Computed values

Compound  Case  Theory  Remark  Zn 2p3/2 relative binding energy (substrate line set to zero) [eV]
pristine wurtzite ZnO(10-10)  surface Zn atom (bonded to 3 O, and to O of the adsorbate; 0.1 Å above the adsorbate-free surface's top heavy atom) beside reacted MoO2Cl2 (split into ClMoO2 (on O and Zn) and Cl (on Zn)), surface coverage 0.75 nm⁻²  HSE06 ΔSCF on r2SCAN+rVV10 geometries  its lab check passed, but had no case like this; other products may be lower  0.42